Calculated properties

Q: What does PBEsol at r²SCAN's lattice give for Hf on Si's site next to P on Si's site in β-Si3N4 (space group P63/m) (charge +1, C1 but nearly Cs symmetry)?
A: The interatomic distance d_P–N from the defect P, averaged over 4 adjacent N atoms is 1.645 Å.